Computed values

| Crystal | System | Functional | Remark | Quadrupole coupling eQVzz/h of ⁷⁵As [MHz] |
|---|---|---|---|---|
| gallium(III) arsenide | vacancy–Te complex (V$_{\mathrm{Ga}}$–Te$_{\mathrm{As}}$), charge -1, spin 1/2, about Cs symmetry, nucleus: As with 4 Ga at 2.45 to 2.47 Å, 4.05 Å from the atom with the most spin | DD-PBE0 on HSE06 geometries | sensitive to the k-mesh; rough, as it's sensitive to the k-mesh | 7.97 |